Calculated properties

At the harmonic transition-state theory on optB88-vdW//rev-vdW-DF2 level, the dissociation of MoCl3* into MoCl2* and Cl* on Si-terminated hexagonal MoSi2(10-11) (remark: the same calculation in rev-vdW-DF2 missed its lab check on barriers; a bond is so stretched that an adsorbate may be little more than its pieces; no saddle, as the path falls straight to the products) shows a log10 kb (s⁻¹ per site, unit coverages) at 300 °C of 5.6.
At the harmonic transition-state theory on optB88-vdW//rev-vdW-DF2 level, the reaction Si2H6* → SiH3SiH2* + H* on Mo(110) precovered with 8.0 O per nm² (1.12 nm² cell) (remark: the same calculation in rev-vdW-DF2 missed its lab check on clean surfaces' barriers; the layer rearranges into a higher form than its reference, and a lower one may exist; an adsorbate has partly split) shows a log10 kb (s⁻¹ per site, unit coverages) at 300 °C of 9.9.
At the harmonic transition-state theory on RPBE//rev-vdW-DF2 level, the dissociation step *RuH2(PF3)2 → *RuH2(PF3) + *PF3 on the (0001) facet of Ru (remark: an earlier saddle may be higher) shows a log10 kb (s⁻¹ per site, unit coverages) at 300 °C of 7.1.
At the harmonic transition-state theory on RPBE//rev-vdW-DF2 level, the reaction Ti(CH3)2Cp2* → Ti(CH3)2(Cp)* + (Cp)* on Si-terminated C54-TiSi2(111) (remark: the surface itself rearranges; a much lower path may exist; DFT didn't follow the whole path) shows a log10 kb (s⁻¹ per site, unit coverages) at 300 °C of 3.2.
At the harmonic transition-state theory on optB88-vdW//rev-vdW-DF2 level, the reaction Rh(EtCp)(chd)* + O* → Rh(cyclo[CH2CHCHCHCHCH])(EtCp)* + OH* on Rh(211) (chd: 1,3-cyclohexadiene) (remark: the same calculation in rev-vdW-DF2 missed its lab check on barriers; a bond is so stretched that an adsorbate may be little more than its pieces; the barrier may be too low, as DFT didn't follow the whole path; a much lower path may exist) shows a log10 kb (s⁻¹ per site, unit coverages) at 300 °C of -16.0.
At the harmonic transition-state theory on optB88-vdW//rev-vdW-DF2 level, CH3N(CH3)CH2CH(CH2)O_ads → CH3N(CH3)CH2CHCH2_ads + O_ads on aluminum-terminated theta-phase CuAl2(001) (remark: the same calculation in rev-vdW-DF2 missed its lab check on barriers) shows a log10 kb (s⁻¹ per site, unit coverages) at 300 °C of -0.4.